Simulation summary

compound; case; theory; remark; result
an isolated pair of neutral Li and Nb atoms; lowest electronic state found, the interaction energy over the bare nuclei's repulsion; scalar-relativistic r²SCAN; not checked against measurements; "screening function at r = 0.1 Å 0.478; screening function at r = 0.125 Å 0.413; screening function at r = 0.15 Å 0.358; screening function at r = 0.2 Å 0.278; screening function at r = 0.25 Å 0.225; screening function at r = 0.3 Å 0.187"
Ni–Se pair (neutral atoms, isolated); lowest electronic state found, the interaction energy over the bare nuclei's repulsion; scalar-relativistic r²SCAN; not checked against measurements; "screening function at r = 1.2 Å 0.00300; screening function at r = 1.3 Å 0.00186; screening function at r = 1.4 Å 0.00107; screening function at r = 1.5 Å 0.000511; screening function at r = 1.6 Å 0.000119; screening function at r = 1.8 Å -0.000331"
Li–V pair (neutral atoms, isolated); lowest electronic state found, the interaction energy over the bare nuclei's repulsion; scalar-relativistic r²SCAN; "not checked against measurements; r2SCAN's free V atom has a configuration that isn't the lowest in CCSD(T)"; "screening function at r = 1.8 Å 0.000996; screening function at r = 2 Å -0.000359; screening function at r = 2.2 Å -0.00128"
Pd–Cd pair (neutral atoms, isolated); lowest electronic state found, the interaction energy over the bare nuclei's repulsion; scalar-relativistic r²SCAN; not checked against measurements; "screening function at r = 0.35 Å 0.0947; screening function at r = 0.4 Å 0.0744; screening function at r = 0.45 Å 0.0602; screening function at r = 0.5 Å 0.0496; screening function at r = 0.6 Å 0.0340; screening function at r = 0.7 Å 0.0226"
an isolated pair of neutral Mg and Cd atoms; lowest electronic state found, the interaction energy over the bare nuclei's repulsion; scalar-relativistic r²SCAN; not checked against measurements; "screening function at r = 1.8 Å 0.00120; screening function at r = 2 Å 0.000708; screening function at r = 2.2 Å 0.000402; screening function at r = 2.4 Å 0.000209; screening function at r = 2.6 Å 9.14e-05; screening function at r = 2.8 Å 2.19e-05"
Ca–Hf pair (neutral atoms, isolated); lowest electronic state found, the interaction energy over the bare nuclei's repulsion; scalar-relativistic r²SCAN; "not checked against measurements; lacks spin-orbit coupling, which matters here"; "screening function at r = 1 Å 0.00674; screening function at r = 1.1 Å 0.00482; screening function at r = 1.2 Å 0.00346; screening function at r = 1.3 Å 0.00249; screening function at r = 1.4 Å 0.00179; screening function at r = 1.5 Å 0.00127"
Ga–In pair (neutral atoms, isolated); lowest electronic state found, the interaction energy over the bare nuclei's repulsion; scalar-relativistic r²SCAN; not checked against measurements; "screening function at r = 1.3 Å 0.00254; screening function at r = 1.4 Å 0.00175; screening function at r = 1.5 Å 0.00120; screening function at r = 1.6 Å 0.000809; screening function at r = 1.8 Å 0.000321; screening function at r = 2 Å 6.09e-05"
N–Zn pair (neutral atoms, isolated); lowest electronic state found, the interaction energy over the bare nuclei's repulsion; scalar-relativistic r²SCAN; not checked against measurements; "screening function at r = 0.4 Å 0.111; screening function at r = 0.45 Å 0.0875; screening function at r = 0.5 Å 0.0691; screening function at r = 0.6 Å 0.0443; screening function at r = 0.7 Å 0.0297; screening function at r = 0.8 Å 0.0204"
an isolated pair of neutral V and La atoms; lowest electronic state found, the interaction energy over the bare nuclei's repulsion; scalar-relativistic r²SCAN; "not checked against measurements; r2SCAN's free V atom has a configuration that isn't the lowest in CCSD(T); r2SCAN's free La atom has a configuration that isn't the lowest in CCSD(T)"; "screening function at r = 1 Å 0.00791; screening function at r = 1.1 Å 0.00550; screening function at r = 1.2 Å 0.00383; screening function at r = 1.3 Å 0.00260; screening function at r = 1.4 Å 0.00170; screening function at r = 1.5 Å 0.00105"
Sc–Rh pair (neutral atoms, isolated); lowest electronic state found, the interaction energy over the bare nuclei's repulsion; scalar-relativistic r²SCAN; not checked against measurements; "screening function at r = 0.6 Å 0.0410; screening function at r = 0.7 Å 0.0272; screening function at r = 0.8 Å 0.0176; screening function at r = 0.9 Å 0.0115; screening function at r = 1 Å 0.00755; screening function at r = 1.1 Å 0.00490"
Li–Sr pair (neutral atoms, isolated); lowest electronic state found, the interaction energy over the bare nuclei's repulsion; scalar-relativistic r²SCAN; not checked against measurements; "screening function at r = 0.35 Å 0.156; screening function at r = 0.4 Å 0.131; screening function at r = 0.45 Å 0.109; screening function at r = 0.5 Å 0.0908; screening function at r = 0.6 Å 0.0645; screening function at r = 0.7 Å 0.0479"
Mg–Nb pair (neutral atoms, isolated); lowest electronic state found, the interaction energy over the bare nuclei's repulsion; scalar-relativistic r²SCAN; not checked against measurements; "screening function at r = 0.5 Å 0.0704; screening function at r = 0.6 Å 0.0469; screening function at r = 0.7 Å 0.0325; screening function at r = 0.8 Å 0.0238; screening function at r = 0.9 Å 0.0181; screening function at r = 1 Å 0.0137"
Sb–Re pair (neutral atoms, isolated); lowest electronic state found, the interaction energy over the bare nuclei's repulsion; scalar-relativistic r²SCAN; "not checked against measurements; lacks spin-orbit coupling, which matters here"; "screening function at r = 1.1 Å 0.00384; screening function at r = 1.2 Å 0.00273; screening function at r = 1.3 Å 0.00194; screening function at r = 1.4 Å 0.00139; screening function at r = 1.5 Å 0.000971; screening function at r = 1.6 Å 0.000664"
an isolated pair of neutral F atoms; lowest electronic state found, the interaction energy over the bare nuclei's repulsion; scalar-relativistic r²SCAN; not checked against measurements; "screening function at r = 0.7 Å 0.0339; screening function at r = 0.8 Å 0.0196; screening function at r = 0.9 Å 0.0106; screening function at r = 1 Å 0.00492; screening function at r = 1.1 Å 0.00145; screening function at r = 1.2 Å -0.000581"
B–Mg pair (neutral atoms, isolated); lowest electronic state found, the interaction energy over the bare nuclei's repulsion; scalar-relativistic r²SCAN; not checked against measurements; screening function at r = 2.2 Å -0.00211
B–Nb pair (neutral atoms, isolated); lowest electronic state found, the interaction energy over the bare nuclei's repulsion; scalar-relativistic r²SCAN; not checked against measurements; "screening function at r = 0.9 Å 0.0174; screening function at r = 1 Å 0.0115; screening function at r = 1.1 Å 0.00729; screening function at r = 1.2 Å 0.00437; screening function at r = 1.3 Å 0.00234; screening function at r = 1.4 Å 0.000886"
Se–Tl pair (neutral atoms, isolated); lowest electronic state found, the interaction energy over the bare nuclei's repulsion; scalar-relativistic r²SCAN; not checked against measurements; "screening function at r = 0.35 Å 0.0834; screening function at r = 0.4 Å 0.0658; screening function at r = 0.45 Å 0.0523; screening function at r = 0.5 Å 0.0414; screening function at r = 0.6 Å 0.0265; screening function at r = 0.7 Å 0.0179"
Ta–Ta pair (neutral atoms, isolated); lowest electronic state found, the interaction energy over the bare nuclei's repulsion; scalar-relativistic r²SCAN; not checked against measurements; "screening function at r = 0.9 Å 0.00509; screening function at r = 1 Å 0.00332"
an isolated pair of neutral Ga and Nb atoms; lowest electronic state found, the interaction energy over the bare nuclei's repulsion; scalar-relativistic r²SCAN; not checked against measurements; "screening function at r = 0.3 Å 0.133; screening function at r = 0.35 Å 0.105; screening function at r = 0.4 Å 0.0828; screening function at r = 0.45 Å 0.0665; screening function at r = 0.5 Å 0.0545; screening function at r = 0.6 Å 0.0352"
Mg–Tl pair (neutral atoms, isolated); lowest electronic state found, the interaction energy over the bare nuclei's repulsion; scalar-relativistic r²SCAN; "not checked against measurements; lacks spin-orbit coupling, which matters here"; "screening function at r = 0.9 Å 0.0128; screening function at r = 1 Å 0.00912; screening function at r = 1.1 Å 0.00648; screening function at r = 1.2 Å 0.00464; screening function at r = 1.3 Å 0.00336; screening function at r = 1.4 Å 0.00247"
Mg–Co pair (neutral atoms, isolated); lowest electronic state found, the interaction energy over the bare nuclei's repulsion; scalar-relativistic r²SCAN; "not checked against measurements; r2SCAN's free Co atom has a configuration that isn't the lowest in CCSD(T)"; "screening function at r = 1.4 Å 0.00275; screening function at r = 1.5 Å 0.00195; screening function at r = 1.6 Å 0.00138; screening function at r = 1.8 Å 0.000493; screening function at r = 2 Å -5.82e-05; screening function at r = 2.2 Å -0.000373"
Tc–Hg pair (neutral atoms, isolated); lowest electronic state found, the interaction energy over the bare nuclei's repulsion; scalar-relativistic r²SCAN; not checked against measurements; "screening function at r = 0.4 Å 0.0631; screening function at r = 0.45 Å 0.0495; screening function at r = 0.5 Å 0.0392; screening function at r = 0.6 Å 0.0259; screening function at r = 0.7 Å 0.0175; screening function at r = 0.8 Å 0.0118"
Ag–Tl pair (neutral atoms, isolated); lowest electronic state found, the interaction energy over the bare nuclei's repulsion; scalar-relativistic r²SCAN; "not checked against measurements; lacks spin-orbit coupling, which matters here"; "screening function at r = 2 Å 8.74e-05; screening function at r = 2.2 Å -1.5e-05; screening function at r = 2.4 Å -6.47e-05"
Ag–W pair (neutral atoms, isolated); lowest electronic state found, the interaction energy over the bare nuclei's repulsion; scalar-relativistic r²SCAN; "not checked against measurements; lacks spin-orbit coupling, which matters here"; "screening function at r = 1.1 Å 0.00342; screening function at r = 1.2 Å 0.00237; screening function at r = 1.3 Å 0.00165; screening function at r = 1.4 Å 0.00115; screening function at r = 1.5 Å 0.000786; screening function at r = 1.6 Å 0.000530"